Calculated properties

Ba2MgS2I2 (I4/mmm, No. 139) was studied in DFT-LDA, where its hole effective mass m_h* harmonically averaged over directions equals 0.842 mₑ. SrZn2F6 (C2/m, No. 12) was studied in HISS (remark: doubtful), where its hole effective mass m_h* harmonically averaged over directions equals 3.817 mₑ. Within PBEsol+D3(BJ), Mg2SeIBr (C2/m, No. 12) (remark: doubtful) is found to have a hole effective mass m_h* harmonically averaged over directions of 0.526 mₑ. MgB2S4 (I4/m, No. 87) was studied in r2SCAN meta-GGA, where its hole effective mass m_h* harmonically averaged over directions equals 0.666 mₑ.